According to HISS, In2CS [P-4m2] has a calculated energy gap of 1.48 eV.

At the DFT-HSE06 level, CrMn3S6 [R-3] shows a calculated energy gap of 0.00 eV.

According to DFT (LDA), Cd3S2Te [Cm] (Cm order) has a calculated energy gap of 0.37 eV.

According to HSE06+D3, Br4 Li1 Y1 [P2/m] (under uniaxial strain of +2% in the [010] direction, other dimensions fixed) has a calculated energy gap of 4.38 eV.

At the DFT-HSE06 level, ordered Cd0.75Zn0.25S0.75Te0.25 [P3m1] (at 4 GPa) shows a calculated energy gap of 0.69 eV.

According to CAM-B3LYP, alpha-CF4 [C2/c] (at 2 GPa) has a calculated energy gap of 15.47 eV.

According to DFT-r2SCAN, Pb3 Se1 Sn2 Te4 [Cm] has a calculated energy gap of 0.51 eV.

At the DFT-HSE06 level, V5Pd [C2/m] (-0.75% biaxial strain in the (001) plane) shows a calculated energy gap of 0.00 eV.

According to DFT-HSE06, ordered Sn0.25Ge0.75O [R-3m] has a calculated energy gap of 0.00 eV.

At the DFT-HSE06 level, ordered Mg3PdAl0.5Ga0.5 [Pmm2] shows a calculated energy gap of 0.00 eV.

At the DFT-PBEsol level, Co2 Mo3 Pt3 [Pmm2] shows a calculated energy gap of 0.00 eV.

According to GW (G0W0 from r2SCAN), Sb2 Te3 [P-3m1] has a calculated energy gap of 0.59 eV. Experimentally, Sb2 Te3 (phase not stated) has a band gap of 0.3 eV (approximate value, p-type).

According to DSH, SrNiH6 [R-3m] has a calculated energy gap of 3.76 eV.

At the rVV10 level, C8H8ClNO6 [P-1] (at 6 GPa) shows a calculated energy gap of 2.03 eV.

According to DFT-r2SCAN, Ca1 Cu2 O3 [Pmmn] (-1.5% strain applied along the [100] axis) has a calculated energy gap of 0.00 eV.

At the evGW0@r2SCAN level, MgZnSSe [Pm] (-1.6% biaxial strain in the (001) plane) shows a calculated energy gap of 3.76 eV.

According to DFT-r2SCAN, As4 Hf2 Ta3 [Cm] has a calculated energy gap of 0.00 eV.

At the PBEsol+DMFT level, Co3 Cu1 Pt3 [Cm] (sheared by +6.75% between the [001] and [010] axes) shows a calculated energy gap of 0.00 eV.

According to vdW-DF-cx, La4IrO7 [C2/m] (at 4 GPa) has a calculated energy gap of 0.00 eV.

At the DFT-HSE06 level, Y2OsPt3Si4 [P-4m2] (+2.4% biaxial strain in the (001) plane, other dimensions held) shows a calculated energy gap of 0.00 eV.

According to DFT (LDA), TiNbMo6 [P4/mmm] (+4.5% shear strain between [110] and [001]) has a calculated energy gap of 0.00 eV.

At the PBEsol+DMFT level, Co1 In1 Pt6 [P4/mmm] (+1% equibiaxial strain in (001)) (remark: not the ground state) shows a calculated energy gap of 0.00 eV.

According to HSEsol, Sc2Ni9Ga [P4/mmm] (-2.4% biaxial strain in the (001) plane) has a calculated energy gap of 0.00 eV.

At the rVV10 level, C19Cr2Fe3O19Sb2 [P-1] (-2% uniaxial strain along [010]) (remark: doubtful: the cell isn't fully relaxed) shows a calculated energy gap of 1.51 eV.